Q: What does SevenNet-0 (machine-learned potential) give for MgPd₅ [P6̄2m, no. 189] (same cell size and shape as RuPd₅)?
A: The wavenumber of the lowest-lying optical phonon at the Brillouin zone centre (negative if imaginary) is 77.73 cm-1.

Q: What does PET-MAD-S 1.6 (machine-learned potential) give for LiZn2GaCd [I-4m2]?
A: The V/N is 19.1 Å³/atom.

Task: estimate the PET-OMat-S (machine-learned potential) result for In₃AlSb₃As [Cm, no. 8].
Answer: formation energy -0.15 eV atom⁻¹

Task: estimate the r²SCAN+SOC result for Ga₂PSb [R3m, no. 160] (uniaxial strain ∥ [0001]: +2.4%).
Answer: calculated electronic band gap 0.00 eV

Task: estimate the rSCAN result for CdZnHg2STe3 [Amm2] (remark: doubtful: it includes the strain energy of another functional's geometry).
Answer: ΔH_mix relative to CdHg₃STe₃ (Amm2) and CdZn₃STe₃ (Amm2) 2.671 meV per atom

Task: estimate the PBEsol+SOC result for Au4Se4IBr3 [P1].
Answer: calculated electronic band gap 0.40 eV

Task: estimate the r2SCAN result for Heusler MnPd₂In (P = 10 GPa).
Answer: V/N 15.2 Å³/atom

Experiment gives BaO (Fm-3m) a band gap of 3.98 eV (NaCl structure, 2 K, direct, at X).
Task: estimate the GW (G0W0@r²SCAN) result for B1 BaO.
Answer: calculated electronic band gap 3.18 eV

Task: estimate the r²SCAN+D3(BJ) result for SrCaS₂ [P4/mmm, no. 123].
Answer: V/N 25.1 Å³/atom

Q: What does HSEsol give for BaIrSnO6 [P312] (remark: not the ground state)?
A: The V/N is 15.3 Å³/atom.

Task: estimate the DSH result for MgCd₂Te₃ [Cmc2₁, no. 36] (ε = -2.25% along [001], all other strain components zero).
Answer: calculated E_g (direct) 2.668 eV

Q: What does GFN1-xTB (tight binding) give for TiWS₂Se₂ [Cm, no. 8] (remark: doubtful: it relaxed to a cell whose proportions differ from the given one's by over 8%)?
A: The wavenumber of the lowest-lying optical phonon at the Brillouin zone centre (negative if imaginary) is 95.01 cm-1.

Q: What does PBEsol give for InAl3P2Sb2 [Cm]?
A: The directionally averaged hole effective mass (harmonic mean) is 0.195 mₑ.

Task: estimate the PBEsol result for Au₂TeS₃ [Cc, no. 9].
Answer: mean distance d_avg of the 4 nearest atoms from the Au site 2.676 Å

Task: estimate the HSE06+D3 result for NaBO₂ [C2/c, no. 15].
Answer: mean distance d_avg of the 2 nearest atoms from the Na site 2.267 Å

Task: estimate the vdW-DF3-opt1 result for Mo₂N [R3̄m, no. 166].
Answer: wavenumber of the lowest-lying optical phonon at the Brillouin zone centre (negative if imaginary) 136.8 cm-1

Task: estimate the PET-MAD-S 1.6 (machine-learned potential) result for SrLaAg₂Pb₂ [P3̄m1, no. 164].
Answer: G_H 25.19 GPa, Hill-averaged Young's modulus 64.16 GPa, elastic stiffness c11 97.26 GPa, elastic stiffness c12 30.67 GPa, elastic stiffness c13 31.44 GPa and elastic stiffness c33 56.96 GPa

Task: estimate the PET-OMat-S (machine-learned potential) result for Ti₃Si [Pm3̄m, no. 221].
Answer: formation energy -0.45 eV atom⁻¹

Task: estimate the RPA@r²SCAN result for Li₂LaAlO₄ [I4̄2m, no. 121].
Answer: formation energy -3.01 eV atom⁻¹

Task: estimate the HSE06 result for MnCoNiIn [F4̄3m, no. 216].
Answer: formation energy -0.26 eV atom⁻¹

Task: estimate the PBEsol result for Cd₂SO [Cm, no. 8].
Answer: formation energy -0.77 eV atom⁻¹

Q: What does GFN1-xTB (tight binding) give for SnGeSi [P3m1, no. 156] ((0001) in-plane biaxial strain of -2%)?
A: The strain energy E_s is 7.339 meV per atom and the mean in-plane stress σ_∥ (positive = tensile) is -2.167 GPa.

Q: What does LDA give for SrCa₂Se₃ [P3̄m1, no. 164]?
A: The bulk modulus B_0 is 55 GPa.

Q: What does LDA give for Zn4SSe2Te [I-42m] (-1% uniaxial strain along [001])?
A: The strain energy E_s is 0.453 meV per atom and the uniaxial tensile stress (negative in compression) is -0.524 GPa.

Q: What does r2SCAN give for Sc₂TeS [P6₃/mmc, no. 194] ((0001) in-plane biaxial strain of -2.4%)?
A: The calculated electronic band gap is 0.00 eV.

Task: estimate the r2SCAN result for Zr₂ZnIn [Cmmm, no. 65].
Answer: electron-phonon coupling parameter 0.389 and electron mean free path at room temperature 5.962 nm

Q: What does SCAN+rVV10 give for Ta₃W₅ [P4/mmm, no. 123]?
A: The formation energy is -0.12 eV atom⁻¹.

Task: estimate the PBEsol result for CrAu₅ [Cmmm, no. 65] ((001) in-plane biaxial strain of -2.25%).
Answer: density of states within about 0.4 eV of the Fermi energy 0.426 states/eV per atom, highest Γ-point phonon frequency of the simulation cell 199.3 cm-1, maximum spin magnetic moment on a single atom 3.635 μ_B, strain energy E_s 6.490 meV per atom and mean in-plane stress σ_∥ (positive = tensile) -2.965 GPa

Task: estimate the r2SCAN result for Mg2GeO4 [Imma] (at 16 GPa).
Answer: largest O–ligand distance in the first coordination shell 1.999 Å and volumetric change -8.010 %

Q: What does PBEsol give for Rh₂CuZn₃ [Cmmm, no. 65]?
A: The V/N is 12.9 Å³/atom.

Task: estimate the vdW-DF2 result for Sr₂HgI₄ [R3̄m, no. 166].
Answer: formation energy -1.78 eV atom⁻¹

Measurements on unstrained Cu2HgGeS4 (high-temperature orthorhombic, Pmn21) find a band gap of 1.6 eV.
Task: estimate the PBE0 result for stannite-type Cu₂HgGeS₄ ((110) in-plane biaxial strain of -0.5%).
Answer: calculated E_g (direct) 1.768 eV